{"formula": "Mo2C", "sg": "Pbcn, No. 60", "case": "copper substitutional on carbon, rich limits set by the pure elements or spontaneous vacancies, ignoring other compounds", "xc": "optB86b-vdW on r²SCAN geometries", "remark": "not checked against measurements", "dissolution energy of Cu from bulk Cu (Mo-rich) [eV]": 4.01, "dissolution energy of Cu from bulk Cu (C-rich) [eV]": 4.57}